Computed values

PBEsol run on Y2Mo2O7 (Fd-3m, no. 227), (001) biaxial strain, ε = +1% finished: N(E) within ~0.4 eV of EF = 0.308 states/eV per atom, spin polarization near EF = 82.23 %, maximum spin magnetic moment on a single atom = 1.688 μB, E_strained − E_unstrained = 2.340 meV per atom, mean in-plane normal stress in the tension-positive convention = 3.347 GPa
OFR2 run on Ni3Cd (I4/mmm, no. 139) finished: total magnetic moment per atom = 0.31 μB/atom
HSE06 run on TaVW6 (Cmmm, no. 65) (remark: without LO-TO splitting) finished: highest phonon wavenumber at q = 0 (without LO–TO splitting) = 290 cm-1
PBEsol run on MgLa2CoO6 (R-3), +1.6% uniaxial strain along [0001] finished: N(E) within ~0.2 eV of EF = 0.555 states/eV per atom, spin polarization near EF = -99.93 %, maximum spin magnetic moment on a single atom = 0.734 μB, E_strained − E_unstrained = 1.981 meV per atom, uniaxial tensile stress (negative in compression) = 3.526 GPa
LAK run on In2Ga2PSb3 (P3m1, no. 156), pressurized to 6 GPa finished: cell volume per atom = 28.4 Å^3/atom
PBEsol run on Pb4Ge3Sn (Cmm2, no. 35), (100) biaxial strain, ε = +3% (remark: doubtful) finished: E_strained − E_unstrained = 7.628 meV per atom
PBEsol run on chalcopyrite CuAlTe2 finished: hole effective mass mh* harmonically averaged over directions = 0.245 m₀
r²SCAN run on Ti2S3 (R-3c, no. 167), keeping the V2S3 lattice finished: N(E) within ~0.2 eV of EF = 0.620 states/eV per atom
HSE06 run on Ga2Al5P4As3 (R3m, no. 160), (10-10) biaxial strain, ε = +1.5% finished: cell volume per atom = 21.9 Å^3/atom
PET-OMAD-S (machine-learned potential) run on PbN3Br (P21/m) finished: lowest zone-centre optic mode frequency (negative when imaginary) = 21.93 cm-1
BEEF-vdW run on AgAlSeSO8 (C2/m), C2/m order with 100% unlike pairs (remark: doubtful: it includes the strain energy of another functional's geometry) finished: E_form = -1.31 eV/atom
MACE-MPA-0 (machine-learned potential) run on MnPt2Ga (Fm-3m, no. 225) finished: cell volume per atom = 15.1 Å^3/atom